Computed values

orthorhombic niobium silicide NbSi in Cmmm by AM05 -> density of states within about 0.2 eV of the Fermi level 0.511 states/eV per atom, mean Fermi velocity 7.357 10⁵ m/s
tetragonal zirconium molybdenum ruthenium nitride ZrMoRu₂N₂ in P4mm, at p = 4 GPa by LDA -> density of states within about 0.2 eV of the Fermi level 0.765 states/eV per atom
tetragonal ordered Sn₀.₂₅Ge₀.₇₅ in P4̄m2, biaxially strained by -1% in the (110) plane by PBEsol -> density of states within about 0.2 eV of the Fermi level 0.052 states/eV per atom, energy relative to the unstrained cell 1.735 meV/atom, mean in-plane stress, positive in tension -1.048 GPa
trigonal Ga₂Ge₂Te₅ in P3̄m1 by rVV10 (remark: doubtful: the k-mesh, or the interpolation on it, may be too coarse) -> density of states within about 0.2 eV of the Fermi level 0.451 states/eV per atom
orthorhombic intermetallic LiZrNbAg in Pmm2 by r2SCAN -> density of states within about 0.2 eV of the Fermi level 0.858 states/eV per atom
α-Cl₃CrCs in P6₃/mmc, collinear AFM, moments changing sign from one (0001) plane to the next by PBE -> density of states within about 0.2 eV of the Fermi level 1.064 states/eV per atom, largest spin moment on one atom 3.540 μB, energy relative to the ferromagnetic start -2.69 meV per Cr atom [experimental value: Cl3CrCs (phase not stated): ordered moment = 3.2 μB (for Cr, neutron diffraction)]
InNbS2Se2 in Pm, -0.75% uniaxial strain along [001] by PBE+D3(BJ) -> density of states within about 0.2 eV of the Fermi level 0.260 states/eV per atom, energy relative to the unstrained cell 0.273 meV/atom, uniaxial stress, positive in tension -0.517 GPa
monoclinic platinum nickel germanide PtNiGe₂ in P2₁/m by r2SCAN+rVV10 -> density of states within about 0.2 eV of the Fermi level 0.345 states/eV per atom
rhombohedral titanium molybdenum nitride TiMoN in R3m by r2SCAN -> density of states within about 0.2 eV of the Fermi level 0.495 states/eV per atom, mean Fermi velocity 4.055 10⁵ m/s
cubic zinc aluminum silicide Zn₂AlSi in Fm3̄m, at p = 12 GPa by PBE (remark: doubtful) -> density of states within about 0.2 eV of the Fermi level 0.411 states/eV per atom, mean Fermi velocity 10.60 10⁵ m/s
trigonal NbReS₂Se₂ in P3m1 by r2SCAN -> density of states within about 0.2 eV of the Fermi level 0.693 states/eV per atom
trigonal lithium silver oxide Li₂Ag₄O₃ in P3̄m1, at p = 2 GPa by rSCAN -> density of states within about 0.2 eV of the Fermi level 0.439 states/eV per atom
ZrRu2N3 in Immm by PBE -> density of states within about 0.2 eV of the Fermi level 0.732 states/eV per atom
trigonal S₂Se₂TaW in P3m1, biaxially strained by -3% in the (0001) plane by rSCAN -> density of states within about 0.2 eV of the Fermi level 0.422 states/eV per atom
Li2AuBi in F-43m by WC -> density of states within about 0.2 eV of the Fermi level 0.127 states/eV per atom
hexagonal intermetallic AuAgSn₂ in P6̄m2, with the lattice vectors of AuCuSn₂ by LDA -> density of states within about 0.2 eV of the Fermi level 0.345 states/eV per atom